Computed values

isolated system of one neutral rhodium atom and one neutral palladium atom, b = 0 trajectory on the lowest electronic state found, as a function of relative translational energy / scalar-relativistic MP2 (remark: not checked against measurements) / distance of closest approach (at 30 eV): 1.396 Å / distance of closest approach (at 100 eV): 1.148 Å / distance of closest approach (at 300 eV): 0.919 Å / distance of closest approach (at 1000 eV): 0.696 Å
the gas-phase dissociation Sn(CF3)⁻ → Sn + CF3⁻ / ωB97M-V//ωB97X-D3(BJ) (remark: not checked against measurements; an atom's spin-orbit lowering may be too small) / dissociation energy at 0 K: 2.16 eV
a-Si₃N₄ with 4.3 F/nm² and 4.3 NH/nm², tetrakis(dimethylamido)hafnium adsorbed, 1.16 nm² supercell / optB88-vdW//r²SCAN+rVV10 (remark: not checked against measurements; one patch of a glass that a learned potential made; the slab has a lower form) / molecular adsorption energy (negative if bound): -1.49 eV
dissociative attachment of a free electron to GeHI₃ (gas phase, products GeHI₂⁻ and I) / PBE0-D3(BJ)//ωB97X-D3(BJ) (remark: not checked against measurements) / thermochemical threshold energy at 0 K: -0.61 eV
Sc-doped polar orthorhombic Hf₀.₅Zr₀.₅O₂ (Pca2₁) with Sc on 6.25% of cation sites and charge-compensating vacancies on 1.56% of O sites, (001) film, in-plane biaxial strain -2%, a single quasi-random Hf₁₅Zr₁₅Sc₂O₆₃ configuration / DFT-LDA (remark: not checked against measurements) / lattice constant a: 5.083 Å / lattice constant b: 4.896 Å / lattice constant c: 5.097 Å
am-InGaZnO₄, O atom (bonded to 1 In, 1 Ga and 1 Zn; 2.97 Å from the defect) at an O vacancy holding one H (charge -1; as H on metal; the missing O was bonded to 3 In and 1 Zn; nearest metals In at 2.1 Å, Zn at 2.3 Å, In at 2.5 Å, In at 2.8 Å and Ga at 3.0 Å) / LAK on r²SCAN geometries (remark: such values missed their lab check; a learned potential made the glass; it may ionize in a larger cell; metals trap two of the electrons, and in HSE06 such forms are almost never as stable as charge +1; includes a lasting rearrangement of the glass) / quadrupole coupling C_Q of ¹⁷O: 3.79 MHz
amorphous In-Ga-Zn-O (In:Ga:Zn = 3:1:1), O atom (bonded to 2 In and 1 Ga at 1.87 to 2.41 Å), defect-free quenched configuration #3 / LAK on r²SCAN geometries (remark: such values missed their lab check; a learned potential made the glass) / quadrupole coupling C_Q of ¹⁷O: 3.70 MHz
bare Al(111) surface, C atom (in C2H6N; bonded to 3 H and N; one of 2 alike) of the adsorbed product of the step Hf(NMe2)4 → Hf(NMe2)3* + NMe2*, surface coverage 0.91 nm⁻² / PBEsol ΔSCF on r²SCAN+rVV10 geometries (remark: not checked against measurements; the product may have lower forms) / core-level C 1s binding-energy shift (relative to C bonded to 3 H and N in gaseous Hf(NMe2)4, after adding the adsorbate-free surface's work function): -1.26 eV
Mo(110)/RuAl(110) interface (bcc Mo, CsCl-type RuAl), bottom → top, 4:2 surface cells, ε_max = 2.8%, close-packed rows ∥ / r²SCAN + Landauer transport (remark: this method missed its lab check on sharp joins of pure metals; an idealized interface; it has moments that may be an artifact) / specific resistance: 2.75 fΩ m² / mean electron reflection probability (incident from the lower Mo): 77.2 % / mean electron reflection probability (incident from the upper RuAl): 78.3 % / Landauer conductance per area: 0.2828 ×10¹⁵ S/m²
gaseous Et2S, name: diethyl sulfide / ωB97M-V//ωB97X-D3(BJ) / change in the cation's energy on relaxing from the neutral's geometry: -0.09 eV
Nb₂O₅ in non-crystalline form, one Ne atom, bottleneck of one cell, ring = 5 Nb + 5 O, d(bottleneck center–nearest atom) = 2.02 Å in the unperturbed host, guest–host d_min = 2.32 Å for Ne···O / rev-vdW-DF2 on r²SCAN+rVV10 geometries (remark: not checked against measurements; a learned potential made the glass; the top is approximate, as no saddle converged) / barrier to permeation (highest point of the easiest path through the glass, relative to the free gas): 1.22 eV / barrier to diffusion (highest point of the easiest path through the glass, relative to the lowest site): 1.20 eV
4H-SiC (P63mc), In on C's site, 4H polytype, hexagonal (h) C site, charge -1, no free-carrier scattering, 1e20 defects/cm³, averaged over directions / r²SCAN + T-matrix and Boltzmann transport (remark: this method missed its lab check on dopants that give free carriers; the defect's scattering is probably a little low) / reduction of the lattice thermal conductivity at 300 K: 67 % / added thermal resistivity at 300 K: 4.8 m K/kW